Calculated properties

bare (100)-oriented TiN surface, ordered monolayer of the carboxylic acid C12H25NO2 (R-COOH → RCOO* + ½ H2, R = 11-aminoundecyl), 4.48 × 10¹⁴ molecules/cm², 2 per cell by rev-vdW-DF2 (remark: this kind of calculation missed its lab check; such tilts were far too large) => average tilt of the tails away from the perpendicular to the surface 38 deg
bare (110)-oriented RuAl surface, ordered monolayer of the alcohol C12H26O (R-OH → RO* + ½ H2, R = dodecyl), 3.19 × 10¹⁴ molecules/cm², 2 per cell by rev-vdW-DF2 (remark: this kind of calculation missed its lab check; r2SCAN+rVV10's magnetism here may be an artefact; such tilts were far too large) => average tilt of the tails away from the perpendicular to the surface 55.5 deg
bare (001) surface of the monoclinic polymorph of HfO2, ordered monolayer of the phosphonic acid C6H2F5O3P (R-PO(OH)2 → RPO3H* + H*, R = pentafluorophenyl, H* on a surface anion), 2.53 × 10¹⁴ molecules/cm², 2 per cell by rev-vdW-DF2 (remark: this kind of calculation missed its lab check; such tilts were far too large; protons moved, so the layer isn't quite the equation's product; includes a rearrangement of the surface) => average tilt of the tails away from the perpendicular to the surface 27.5 deg
clean Al(111), ordered monolayer of the phosphonic acid C4H11O3P (R-PO(OH)2 → RPO3* + H2, R = butyl), 4.15 × 10¹⁴ molecules/cm², 2 per cell by rev-vdW-DF2 (remark: this kind of calculation missed its lab check; such tilts were far too large) => average tilt of the tails away from the perpendicular to the surface 46 deg
bare RuO2(110), ordered monolayer of the phosphonic acid C4H11O3P (R-PO(OH)2 → RPO3H* + H*, R = butyl, H* on a surface anion), 5.1 molecules per nm², 2 per cell by rev-vdW-DF2 (remark: this kind of calculation missed its lab check; r2SCAN+rVV10's magnetism here may be an artefact; such tilts were far too large; not every molecule is bonded to the surface; a proton has passed between the heads, so the equation gives their average form; without spin, though the layer may be magnetic) => average tilt of the tails away from the perpendicular to the surface 23.5 deg
clean rutile TiO2 (110) surface, ordered monolayer of the amine C6H7N (R-NH2 → RNH2*, R = phenyl), 5.23 × 10¹⁴ molecules/cm², 2 per cell by rev-vdW-DF2 (remark: this kind of calculation missed its lab check; sensitive to the slab's thickness; such tilts were far too large; not every molecule is bonded to the surface) => average tilt of the tails away from the perpendicular to the surface 57 deg
bare Rh(111), ordered monolayer of the sulfonic acid C4H10O3S (R-SO3H → RSO3* + ½ H2, R = butyl), 4.6 molecules per nm², 2 per cell by rev-vdW-DF2 (remark: this kind of calculation missed its lab check; such tilts were far too large) => average tilt of the tails away from the perpendicular to the surface 37 deg
bare (10-10)-oriented GaN surface, ordered monolayer of the carboxylic acid C11H5F17O2 (R-COOH → RCOO* + H*, R = 1H,1H,2H,2H-perfluorodecyl, H* on a surface anion), 2.43 × 10¹⁴ molecules/cm², 2 per cell by rev-vdW-DF2 (remark: this kind of calculation missed its lab check; such tilts were far too large) => average tilt of the tails away from the perpendicular to the surface 53 deg
4H-SiC(0001) slab whose top Si atoms each carry one OH, ordered monolayer of the silanetriol C11H26O3Si (O-H* + R-Si(OH)3 → O-Si(OH)2R* + H2O, R = undecyl), 3.49 × 10¹⁴ molecules/cm², 2 per cell by rev-vdW-DF2 (remark: this kind of calculation missed its lab check; on the hexagonally stacked one of this polytype's two terraces; such tilts were far too large; the silanes aren't cross-linked) => average tilt of the tails away from the perpendicular to the surface 49 deg
bare (10-10)-oriented AlN surface, ordered monolayer of the alcohol C18H38O (R-OH → RO* + H*, R = octadecyl, H* on a surface anion), 2.59 × 10¹⁴ molecules/cm², 2 per cell by rev-vdW-DF2 (remark: this kind of calculation missed its lab check; such tilts were far too large) => average tilt of the tails away from the perpendicular to the surface 63 deg
bare θ-TaN(0001), ending in Ta, ordered monolayer of the phosphonic acid C4H11O3P (R-PO(OH)2 → RPO3H* + ½ H2, R = butyl), 3.84 molecules per nm², 2 per cell by rev-vdW-DF2 (remark: this kind of calculation missed its lab check; such tilts were far too large; a head's P has sunk onto the metal, so it's no plain phosphonate; a proton has passed between the heads, so the equation gives their average form) => average tilt of the tails away from the perpendicular to the surface 56 deg
clean Ta(110), ordered monolayer of the thiol C11H22S (R-SH → RS* + ½ H2, R = undec-10-enyl), 5.21 × 10¹⁴ molecules/cm², 2 per cell by rev-vdW-DF2 (remark: this kind of calculation missed its lab check; such tilts were far too large) => average tilt of the tails away from the perpendicular to the surface 29.5 deg
clean Pt(111), ordered monolayer of the alcohol C4H10O (R-OH → RO* + ½ H2, R = butyl), 4.28 × 10¹⁴ molecules/cm², 2 per cell by rev-vdW-DF2 (remark: this kind of calculation missed its lab check; such tilts were far too large) => average tilt of the tails away from the perpendicular to the surface 52 deg
bare (110)-oriented NiAl surface, ordered monolayer of the carboxylic acid C7HF5O2 (R-COOH → RCOO* + ½ H2, R = pentafluorophenyl), 4.33 × 10¹⁴ molecules/cm², 2 per cell by rev-vdW-DF2 (remark: this kind of calculation missed its lab check; such tilts were far too large) => average tilt of the tails away from the perpendicular to the surface 9.5 deg
clean Co(0001), ordered monolayer of the carboxylic acid C8H8O2 (R-COOH → RCOO* + ½ H2, R = benzyl), 4.76 × 10¹⁴ molecules/cm², 2 per cell by rev-vdW-DF2 (remark: this kind of calculation missed its lab check; such tilts were far too large) => average tilt of the tails away from the perpendicular to the surface 40 deg
bare tetragonal SrTiO3(001), SrO-ended, ordered monolayer of the alcohol C4H10O (R-OH → RO* + H*, R = butyl, H* on a surface anion), 4.95 molecules per nm², 3 per cell by rev-vdW-DF2 (remark: this kind of calculation missed its lab check; such tilts were far too large) => average tilt of the tails away from the perpendicular to the surface 39 deg
bare hexagonal La2O3(0001), ordered monolayer of the thiol C10H5F17S (R-SH → RS* + H*, R = 1H,1H,2H,2H-perfluorodecyl, H* on a surface anion), 2.99 molecules per nm², 2 per cell by rev-vdW-DF2 (remark: this kind of calculation missed its lab check; such tilts were far too large; includes a rearrangement of the surface) => average tilt of the tails away from the perpendicular to the surface 40 deg
bare CoSi2(111), ending in a Si-Co-Si trilayer, ordered monolayer of the carboxylic acid C11H5F17O2 (R-COOH → RCOO* + ½ H2, R = 1H,1H,2H,2H-perfluorodecyl), 3.28 × 10¹⁴ molecules/cm², 2 per cell by rev-vdW-DF2 (remark: this kind of calculation missed its lab check; such tilts were far too large) => average tilt of the tails away from the perpendicular to the surface 33.5 deg
Si(110) surface whose outermost atoms are each bonded to one terminal H, ordered monolayer of the alkene C14H28 (Si-H* + R-CH=CH2 → Si-CH2CH2R*, R = dodecyl), 3.19 × 10¹⁴ molecules/cm², 2 per cell by rev-vdW-DF2 (remark: this kind of calculation missed its lab check; such tilts were far too large) => average tilt of the tails away from the perpendicular to the surface 55.5 deg
α-SiO2(0001) (quartz) bearing 9.7 geminal Si-OH groups per nm², ordered monolayer of the aminosilane C10H12F5NSi (O-H* + R-SiMe2(NMe2) → O-SiMe2R* + HNMe2, R = pentafluorophenyl), 2.44 × 10¹⁴ molecules/cm², 2 per cell by rev-vdW-DF2 (remark: this kind of calculation missed its lab check; such tilts were far too large) => average tilt of the tails away from the perpendicular to the surface 43.5 deg
clean rutile SnO2 (110) surface, ordered monolayer of the thiol C12H23F3S (R-SH → RS* + H*, R = 12,12,12-trifluorododecyl, H* on a surface anion), 3.11 × 10¹⁴ molecules/cm², 2 per cell by rev-vdW-DF2 (remark: this kind of calculation missed its lab check; sensitive to the slab's thickness; such tilts were far too large) => average tilt of the tails away from the perpendicular to the surface 58 deg